DFT results

According to DFT (r2SCAN), trigonal LN has an electronic part of the relative permittivity (ε_el) of 4.90, a lowest optical phonon frequency of 156 cm^-1, a max. Gamma-point phonon frequency (incl. LO/TO splitting) of 889 cm^-1 and a reciprocal effective permittivity for polarons (1/ε∞ − 1/ε0) of 0.175. In the lab, it shows an electronic permittivity of 4.5 (single crystal, at 1060 nm, square of refractive index at 1.06 um). At the DFT (r2SCAN) level, NaDyTi2O6 (space group R3) shows an electronic part of the relative permittivity (ε_el) of 5.21, a min. optical phonon freq. (Γ point) of 143 cm^-1, a max. Gamma-point phonon frequency (incl. LO/TO splitting) of 826 cm^-1 and an average frequency of the IR-active modes of 202 cm^-1. At the DFT (r2SCAN) level, Cs3GaO6W (space group P2) shows an electronic part of the relative permittivity (ε_el) of 2.80, a min. optical phonon freq. (Γ point) of 18 cm^-1 and a max. Gamma-point phonon frequency (incl. LO/TO splitting) of 940 cm^-1. At the DFT (r2SCAN) level, sodium nitrate (NaNO3) (space group R32) shows an electronic part of the relative permittivity (ε_el) of 2.18, a min. optical phonon freq. (Γ point) of 32 cm^-1, a max. Gamma-point phonon frequency (incl. LO/TO splitting) of 1483 cm^-1 and an average frequency of the IR-active modes of 40 cm^-1. At the DFT (r2SCAN) level, KS2Sc (space group R-3m) shows an electronic part of the relative permittivity (ε_el) of 5.14. According to DFT (r2SCAN), rubidium molybdate (Rb2MoO4) (space group C2/m) has an electronic part of the relative permittivity (ε_el) of 2.60, a min. optical phonon freq. (Γ point) of 43 cm^-1 and a max. Gamma-point phonon frequency (incl. LO/TO splitting) of 907 cm^-1. According to DFT (r2SCAN), F6Pb2Sn (space group Aem2) has an electronic part of the relative permittivity (ε_el) of 3.34, a min. optical phonon freq. (Γ point) of 24 cm^-1, a max. Gamma-point phonon frequency (incl. LO/TO splitting) of 416 cm^-1 and a smallest principal static dielectric constant of 14.79. According to DFT (r2SCAN), barium zinc oxysulfide (BaZnOS) (space group Cmcm) has an electronic part of the relative permittivity (ε_el) of 4.79. At the DFT (r2SCAN) level, BaH4O6 (space group C2/c) shows an electronic part of the relative permittivity (ε_el) of 2.99, a min. optical phonon freq. (Γ point) of -473 cm^-1 and a max. Gamma-point phonon frequency (incl. LO/TO splitting) of 2987 cm^-1. At the DFT (r2SCAN) level, lanthanum oxyiodide (LaOI) (space group P4/nmm) shows an electronic part of the relative permittivity (ε_el) of 4.43. According to DFT (r2SCAN), BrO4Y3 (space group R-3m) has an electronic part of the relative permittivity (ε_el) of 3.96, a min. optical phonon freq. (Γ point) of 66 cm^-1, a max. Gamma-point phonon frequency (incl. LO/TO splitting) of 658 cm^-1 and an average frequency of the IR-active modes of 80 cm^-1. At the hybrid DFT (HSE06) level, α-MgH2 (space group P42/mnm) shows an electronic part of the relative permittivity (ε_el) of 3.67, a min. optical phonon freq. (Γ point) of 191 cm^-1 and a max. Gamma-point phonon frequency (incl. LO/TO splitting) of 1516 cm^-1. According to hybrid DFT (HSE06), BaCl3F3Pb2 (space group P-62m) has an electronic part of the relative permittivity (ε_el) of 3.91, a lowest optical phonon frequency of -36 cm^-1 and a maximum vibrational wavenumber of 261 cm^-1. At the DFT (r2SCAN) level, Ca3AsN (space group Pm-3m) shows an electronic part of the relative permittivity (ε_el) of 7.81, a min. optical phonon freq. (Γ point) of 98 cm^-1, a max. Gamma-point phonon frequency (incl. LO/TO splitting) of 476 cm^-1 and an average frequency of the IR-active modes of 110 cm^-1. At the DFT (r2SCAN) level, BaBr3Li (space group Cmcm) shows an electronic part of the relative permittivity (ε_el) of 3.41. At the DFT (r2SCAN) level, KLu2F7 (space group Cmmm) shows an electronic part of the relative permittivity (ε_el) of 2.11, a min. optical phonon freq. (Γ point) of 47 cm^-1 and a max. Gamma-point phonon frequency (incl. LO/TO splitting) of 558 cm^-1.